Simulation summary

Within r2SCAN meta-GGA, CoIr$_{2}$Ni (space group C2/m, #12) is found to have a mean interband ε2 from 800 to 2500 nm of 66.